| Formula | Symmetry | Case | Theory | Remark | Heat of solution ΔH_sol at the solubility limit [eV] | Volume change ΔV [Å³ per solute atom] |
|---|---|---|---|---|---|---|
| SrNiGe3 | I4mm | dilute solid solution of phosphorus | r²SCAN | it replaces Ge | 0.41 | -3.9 |
| NbMn2 | P63/mmc | dilute solid solution of tantalum | r²SCAN | it replaces Nb | -0.01 | -1.4 |